First-principles data

Q: What does PBEsol give for PbInTe2 in P4/mmm, tetragonal?
A: The density of states within about 0.2 eV of the Fermi level is 0.409 states/eV per atom and the mean Fermi velocity is 5.660 10⁵ m/s.

Task: estimate the r²SCAN result for ordered Hf0.5Zr0.5SnO4 in I-4, tetragonal.
Answer: calculated band gap 3.8 eV

Task: estimate the PET-OMat-S (machine-learned potential) result for NbTaS5 in Amm2, orthorhombic (at 6 GPa).
Answer: volume 23 Å³/atom

Task: estimate the PBE result for Ni5PtFe2 in P4/mmm, tetragonal.
Answer: density of states within about 0.2 eV of the Fermi level 0.803 states/eV per atom, spin polarisation near the Fermi level -61.78 % and largest spin moment on one atom 2.917 μB

Task: estimate the SCAN result for TaTiO4 in P-42_1m, tetragonal ((001) biaxial strain, ε∥ = -2.25%, ε⊥ = 0).
Answer: largest spin moment on one atom 0.799 μB

Task: estimate the PBE result for Ni5Cu3 in I4/mmm, tetragonal.
Answer: lattice constant a 5.013 Å, lattice constant c 7.154 Å, density 8.943 g/cm³ and mean distance to the nearest neighbour 2.506 Å

Q: What does PBE give for AgScF4 in R-3m, rhombohedral (remark: doubtful)?
A: The hole mass (harmonic mean over directions) is 5.160 m_e.

Task: estimate the HSE06@PBE result for ordered BaHf0.25Zr0.75O3 in Im-3m, cubic ((001) biaxial strain, ε = -1%).
Answer: calculated band gap 5.1 eV

Task: estimate the PBEsol result for InGaAlAs3 in P3m1.
Answer: elastic Debye temperature 304.4 K

Task: estimate the HSE06 result for Li2CuBr3 in P-3m1.
Answer: calculated smallest direct gap 3.879 eV

Task: estimate the LAK result for Fe2BiLaO6 in R32, rhombohedral (FM spin arrangement) (remark: doubtful: it includes the strain energy of another functional's geometry).
Answer: formation energy -2.1 eV/atom

Q: What does LDA give for CdPbSe2 in R3m, rhombohedral?
A: The volume is 32 Å³/atom.

Q: What does LDA give for berlinite AlPO4 ((0001) biaxial strain, ε = +1%)?
A: The calculated smallest direct gap is 5.323 eV.

Task: estimate the r²SCAN result for NbP in I4_1md, tetragonal.
Answer: volume 16 Å³/atom

Task: estimate the rev-vdW-DF2 result for NbMoSe3S in P3m1.
Answer: elastic constant C33 53.44 GPa and elastic constant C44 9.73 GPa

Q: What does HSE06 give for ZrNF in P42/mmc (remark: doubtful: it includes the strain energy of another functional's geometry)?
A: The energy relative to the F-43m order is 309.6 meV/atom.

Task: estimate the PBE+U result for Ni2La3O7 in Cmcm, orthorhombic.
Answer: formation energy -2.8 eV/atom

Q: What does SevenNet-l3i5 (machine-learned potential) give for Ru3Sb in Pm-3m (on the lattice of Ni3Sb)?
A: The longitudinal speed of sound in a polycrystal is 6.649 km/s, the transverse speed of sound in a polycrystal is 2.555 km/s and the elastic Debye temperature is 367.7 K.

Q: What does Stillinger-Weber (force field) give for ordered Cd0.5Zn0.5Te in P-4m2, tetragonal (-1.6% uniaxial strain parallel to [001])?
A: The volume is 31 Å³/atom.

Q: What does PBEsol give for ordered Mg0.625Zn0.375O in R3m, rhombohedral?
A: The volume is 9 Å³/atom.

Task: estimate the PBE result for Mo (at 20 GPa).
Answer: density of states within about 0.2 eV of the Fermi level 0.615 states/eV per atom and mean Fermi velocity 8.287 10⁵ m/s

Q: What does PET-OMat-S (machine-learned potential) give for Co7PtGe7Si in Cm, monoclinic ((010) biaxial strain, ε∥ = -3%, ε⊥ = 0)?
A: The energy relative to the unstrained cell is 29.52 meV/atom and the mean in-plane stress, positive in tension is -12.38 GPa.

Task: estimate the PBE result for ordered In0.5Sc0.25Al0.25N in P3m1, trigonal.
Answer: lowest optical phonon at the zone centre (negative if imaginary) 71.34 cm⁻¹

Task: estimate the MACE-MPA-0 (machine-learned potential) result for La2TiMnS6 in Fm-3m.
Answer: formation energy -1.4 eV/atom